Simulation summary

We ran ωB97X-D3(BJ) on the gas-phase reaction Si(CH3)3(N(CH3)2) + Si(OH)(NH2)3 → Si(CH3)3(OSi(NH2)3) + HN(CH3)2 (second reactant: a molecular model of a silanol on nitride; surface modeled: silicon nitride) and found that its ΔS‡(298 K, 1 bar) relative to separated reactants on the singlet surface is -213.0 J/(mol K) and its ZPVE term in the enthalpy barrier for the singlet channel with respect to infinitely separated reactants is 9.6 kJ/mol.

We ran rev-vdW-DF2 on the As_Mo defect 2.1 Å below the Mo(110) surface (remark: this method missed its lab check on pure metals) and found that its As-on-Mo defect formation energy E_f (chemical potentials: gas-phase AsH3 − 3/2 H2 for As, elemental solid for Mo) is -0.26 eV and its impurity segregation energy, E(this site) − E(same site type 4.4 Å deep) is 0.19 eV.

We ran r2SCAN-D4//ωB97X-D3(BJ) on the gas-phase dissociative ionization e⁻ + ZrCl4(NHMe2) → ZrCl3(NHMe2)⁺ + Cl + 2 e⁻ (remark: not checked against measurements) and found that its thermodynamic threshold (T = 0 K) is 10.63 eV.

When Sc-substituted wurtzite AlN (27.1% cation-site substitution) (no applied stress, one SQS realization with cell contents Al35Sc13N48) is calculated with r2SCAN meta-GGA (remark: the same calculation in r2SCAN+rVV10 missed its lab check), the thickness-mode electromechanical coupling coefficient kt² is 15.2 %.

When the reaction Hf* + NH3(g) → Hf(NH3)* at a top Hf atom (originally bonded to 5 F and 1 O) on amorphous HfO2 with 6.7 F per nm² (1.19 nm² cell) is calculated with r2SCAN+rVV10 (remark: not checked against measurements; a state may be metastable; one patch of a glass that a learned potential made; the surface is metastable, as it has a lower form), the reaction energy of the ligand's uptake is -1.51 eV.

When the gas-phase dissociative electron attachment e⁻ + cyclohexanone → C6H9O⁻ (SMILES O=C1[CH]CCCC1) + H is calculated with PBE0-D3(BJ)//ωB97X-D3(BJ) (remark: not checked against measurements), the thermodynamic threshold (T = 0 K) is 2.29 eV.

When Mg-doped monoclinic ZrO2 (P21/c) with Mg on 3.12% of cation sites and charge-compensating vacancies on 1.56% of O sites (Zr31MgO63 SQS supercell, one configuration, matched to the polar phase's (001) plane at -3% biaxial strain, own lowest-energy orientation) is calculated with r2SCAN+rVV10, the calculated density is 5.953 g/cm³ and the effective polar optical phonon frequency is 375 cm⁻¹.

We ran ωB97M-V//ωB97X-D3(BJ) on the gas-phase dissociation SbH2(NHMe)⁻ → SbH2⁻ + NHMe (remark: not checked against measurements; the ion is at best metastable) and found that its dissociation energy D_0 is 0.61 eV.